Calculations on the reaction MoCl5 → MoCl4* + Cl* at a full inhibitor layer of p-toluidine (bound by toluidine → C7H8N* + ½ H2; 5.6 per nm²), less one molecule per cell, on pristine (100) surface of TiN (at a gas pressure of 10 Pa, in a 1.78 nm² simulation cell) with transition-state theory on r2SCAN+rVV10 (remark: not checked against measurements; each molecule is taken to wait as the bound ion; from a constrained structure, not a true saddle; the adsorbed precursor is ionized, so this holds only at about one per cell; the top may be a constrained point on the way into the layer; with estimated vibrations) yield a log10 of the prefactor of the reaction from the adsorbed state in s⁻¹ (400 °C) of 11.2 and a log10 of the rate constant of the reaction from the adsorbed state in s⁻¹ (400 °C) of -6.1.
Calculations on RuO4 adsorbed on clean Ru(10-10) surface (lateral cell area: 0.92 nm²) with transition-state theory on optB88-vdW//r2SCAN+rVV10 (remark: not checked against measurements; a bond of the adsorbed molecule is much longer than in the gas; its electronic state is in doubt; r2SCAN+rVV10's magnetism here may be an artefact) yield a Arrhenius activation energy of molecular desorption (250 °C) of 7.06 eV, a log10 of the rate constant of molecular desorption in s⁻¹ (150 °C) of -66.2, a log10 of the rate constant of molecular desorption in s⁻¹ (250 °C) of -50.1, a log10 of the rate constant of molecular desorption in s⁻¹ (350 °C) of -39.2 and a log10 of the rate constant of molecular desorption in s⁻¹ (450 °C) of -31.4.
With transition-state theory on optB88-vdW//r2SCAN+rVV10, we obtain for tetrakis(dimethylamido)hafnium adsorbed on a full inhibitor layer of 3-hexyne (bound by hexyne + H* → C6H11*; 2.7 per nm²), less one molecule per cell, on a-MoO3 with 4.1 OH/nm² (Mo native oxide model) (lateral cell area: 1.46 nm²) (remark: not checked against measurements; one patch of a glass that a learned potential made; with estimated vibrations) a Arrhenius activation energy of molecular desorption (250 °C) of 1.30 eV, a log10 of the rate constant of molecular desorption in s⁻¹ (150 °C) of 3.6, a log10 of the rate constant of molecular desorption in s⁻¹ (250 °C) of 6.6 and a log10 of the rate constant of molecular desorption in s⁻¹ (350 °C) of 8.6.
Calculations on the reaction O-H* + MoO2Cl2 → O-MoO2Cl* + HCl at a full inhibitor layer of aniline (bound by aniline + NH2* → C6H6N* + NH3; 3.8 per nm²) on aminated m-HfO2(001) with 3.8 bridging NH2/nm² and 3.8 bridging OH/nm² (lateral cell area: 1.06 nm²) with rev-vdW-DF2//r2SCAN+rVV10 (remark: not checked against measurements; from a constrained structure, not a true saddle; the slab has a lower form) yield a transition-state energy (relative to the separated reactants) of 1.33 eV, an activation barrier (from the adsorbed state) of 1.75 eV and a shift of the transition-state energy by the inhibitor (inhibited less uninhibited surface, each at its best site) of 1.86 eV.
Calculations on tricarbonyl(trimethylenemethane)ruthenium adsorbed on a full inhibitor layer of pyridine (bound by pyridine → pyridine*; 1.9 per nm²), less one molecule per cell, on disordered RuO2 on Ru(0001) with an OH density of 3.8 nm⁻² (ruthenium native-oxide model) (at a gas pressure of 10 Pa, in a 1.57 nm² simulation cell) with transition-state theory on r2SCAN+rVV10 (remark: not checked against measurements; one patch of a glass that a learned potential made; with estimated vibrations) yield a log10 of the equilibrium fractional coverage by the intact molecule, ignoring reactions (250 °C) of -1.7.
With optB88-vdW//r2SCAN+rVV10, we obtain for the reaction Hf(NMe2)4 → Hf(NMe2)3* + NMe2* (with further changes of bonds; Hf(NMe2)4 = tetrakis(dimethylamido)hafnium) on clean NiSi(010) (Pnma setting, b the shortest axis) (lateral cell area: 1.13 nm²) (remark: not checked against measurements; other bonds change too; the slab has a lower form) a reaction energy (from the separated reactants to the adsorbed products) of -3.36 eV.
With transition-state theory on rev-vdW-DF2//r2SCAN+rVV10, we obtain for the reaction Ru(EtCp)(dmpd) → C14H19Ru* + H* (by C-H scission; Ru(EtCp)(dmpd) = (2,4-dimethylpentadienyl)(ethylcyclopentadienyl)ruthenium) at a full inhibitor layer of 3-hexyne (bound by hexyne → C6H9* + ½ H2; 2.7 per nm²), less one molecule per cell, on clean Cu(111) surface (at a gas pressure of 10 Pa, in a 1.48 nm² simulation cell) (remark: not checked against measurements; an unconfirmed saddle; assumes that the H is carried off; the inhibitors move aside, over an unknown barrier; with estimated vibrations) a log10 of the net rate per site in s⁻¹, ignoring competing reactions (150 °C) of -10.7, a log10 of the net rate per site in s⁻¹, ignoring competing reactions (250 °C) of -8.8 and a log10 of the net rate per site in s⁻¹, ignoring competing reactions (350 °C) of -7.5.
Calculations on the reaction Hf(NMe2)4 → C8H23HfN4* + H* (by C-H scission; Hf(NMe2)4 = tetrakis(dimethylamido)hafnium) at a full inhibitor layer of aniline (bound by aniline → C6H6N* + ½ H2; 3.4 per nm²) on bare WC(0001) with W termination (at a gas pressure of 10 Pa, in a 0.88 nm² simulation cell) with transition-state theory on rev-vdW-DF2//r2SCAN+rVV10 (remark: not checked against measurements; crowded by its periodic images; from a constrained structure, not a true saddle; the final products' energy is unknown; the layer has a lower form; with estimated vibrations) yield a log10 of the net rate per site in s⁻¹, ignoring competing reactions (150 °C) of -21.6, a log10 of the net rate per site in s⁻¹, ignoring competing reactions (250 °C) of -18.8 and a log10 of the net rate per site in s⁻¹, ignoring competing reactions (350 °C) of -16.9.
With ωB97M-V//r2SCAN+rVV10, we obtain for the reaction Si-H* + Ru(acac)2(CO)2 → Si-Ru(acac)(CO)2* + Hacac (Ru(acac)2(CO)2 = bis(acetylacetonato)dicarbonylruthenium) on H/Si(100)-(2×1) at one H per dimer atom (lateral cell area: 2.36 nm²) (remark: not checked against measurements) a reaction energy (from the separated reactants to the adsorbed products) of -0.83 eV, a reaction energy (from the separated reactants to the separated products) of -0.55 eV and a desorption energy of the gaseous product of 0.28 eV.
Calculations on the reaction Al(iBu)3 → Al(iBu)2* + iBu* (Al(iBu)3 = triisobutylaluminium) at a full inhibitor layer of (dimethylamino)trimethylsilane (bound by SiMe3(NMe2) → SiC5H14N* + ½ H2; 2.0 per nm²) on clean W(110) surface (lateral cell area: 1.48 nm²) with optB88-vdW//r2SCAN+rVV10 (remark: not checked against measurements; from a constrained structure, not a true saddle; the inhibitors move aside, over an unknown barrier) yield a transition-state energy (relative to the separated reactants) of 0.82 eV, an activation barrier (from the adsorbed state) of 1.87 eV and a shift of the transition-state energy by the inhibitor (inhibited less uninhibited surface, each at its best site) of 3.38 eV.
Calculations on the reaction Ge-H* + MoOCl4 → Ge-MoOCl3* + HCl on Si0.5Ge0.5(100)-(2×1) with the dangling bond of each dimer atom saturated by one H (at a gas pressure of 10 Pa, in a 1.22 nm² simulation cell) with transition-state theory on HSE06-D3(BJ)//r2SCAN+rVV10 (remark: r2SCAN+rVV10 missed its lab check on sticking probabilities; an electron probably moves on adsorption; its electronic state is in doubt; one random arrangement of the alloy; with estimated vibrations) yield a Arrhenius activation energy of the reaction from the adsorbed state (250 °C) of 0.90 eV and a log10 of the rate constant of the reaction from the adsorbed state in s⁻¹ (250 °C) of 4.4.
With transition-state theory on rev-vdW-DF2//r2SCAN+rVV10, we obtain for the reaction O-[C3H9Si]* + Al(iBu)3 → O-Al(iBu)2* + [C3H9Si]iBu (Al(iBu)3 = triisobutylaluminium) at a full inhibitor layer of (dimethylamino)trimethylsilane (bound by SiMe3(NMe2) + H* → SiC3H9* + C2H7N; 2.8 per nm²) on amorphous SiO2 with 4.1 OH per nm² (1.45 nm² cell, gas at 10 Pa) (remark: not checked against measurements; from a constrained structure, not a true saddle; one patch of a glass that a learned potential made; the slab has a lower form; with estimated vibrations) a log10 of the rate constant of the reaction from the adsorbed state in s⁻¹ (250 °C) of -10.7.
With r2SCAN+rVV10, we obtain for the reaction MoF6 → MoF4* + F* + F* at a full inhibitor layer of butylphosphonic acid (bound by BuPO3H2 → PC4H10O3* + ½ H2; 5.9 per nm²) on clean Mo(110) surface (lateral cell area: 1.54 nm²) (remark: not checked against measurements; includes a rearrangement of the surface; the inhibitors move aside, over an unknown barrier) a reaction energy (from the separated reactants to the adsorbed products) of 0.82 eV.
With r2SCAN+rVV10, we obtain for the reaction Mo(CO)3(cht·H)* + H2 → Mo(CO)2(cht·H)(H2)* + CO on amorphous WO3 with 4.1 OH per nm² (a model of tungsten's native oxide), carrying the product of O-H* + Mo(cht)(CO)3 → O-Mo(CO)3(cht·H)* (lateral cell area: 1.46 nm²) (remark: one patch of a glass that a learned potential made; the precursor's own reaction is doubtful) a lower bound on the transition state's imaginary frequency of 111 cm-1.
Calculations on the reaction N-H* + HfCp(NMe2)3 → N-Hf(NMe2)3* + CpH (HfCp(NMe2)3 = (cyclopentadienyl)tris(dimethylamido)hafnium) on amorphous Si3N4 with 4.3 NH2 and 4.3 NH per nm² (1.16 nm² cell) with r2SCAN+rVV10 (remark: this method missed its lab check on barriers; crowded by its periodic images; its edge-sharing tetrahedra may be unusually reactive; one patch of a glass that a learned potential made; the slab has a lower form) yield a transition-state energy (relative to the separated reactants) of 0.26 eV.
With optB88-vdW//r2SCAN+rVV10, we obtain for dicarbonyl(cyclopentadienyl)cobalt adsorbed on a full inhibitor layer of butanethiol (bound by BuSH → C4H9S* + ½ H2; 6.1 per nm²), less one molecule per cell, on clean Co(0001) surface (lateral cell area: 1.47 nm²) (remark: not checked against measurements) a molecular adsorption energy (negative if bound) of -0.49 eV.